When the 24 Zn atoms in amorphous InGaZnO4 generated with a cooling rate of 3 K/ps (pristine, quenched model 4) is calculated with r2SCAN (remark: not checked against measurements; a learned potential made the glass), the mean initial-state Zn 1s binding-energy shift (of the 22 bonded to 4 O, relative to the mean of all) is 0.01 eV.